Calculated properties

a C dangling bond (backed by three Si) with added F near the interface of SiO2 on 4H-SiC(11-20), 0.9 Å into the 4H-SiC from interface 2 / HISS (remark: one site in one model; a lower structure may be missing; the passivant doesn't stay bonded at the defect; the defect moves or rebonds away from this site; its depth differs with its charge; the same calculation in HSE06 missed its lab check) / E_t − E_v (0/-1), 4H-SiC 2.17 eV